DFT results

Within r²SCAN+rVV10, a 3-atom Re cluster on monolayer 1T-PtSe2 (lowest flat-lying form) (remark: the flat form isn't level) is found to have a shortest Re-Re distance within the cluster of 2.21 Å, a shortest distance to a surface Se atom of 2.36 Å, a net Bader charge on the cluster of 1.01 e, a net Hirshfeld spin moment on the cluster of 3.1 μB and an adhesion energy against the free cluster frozen in this shape (positive if bound) of 4.84 eV.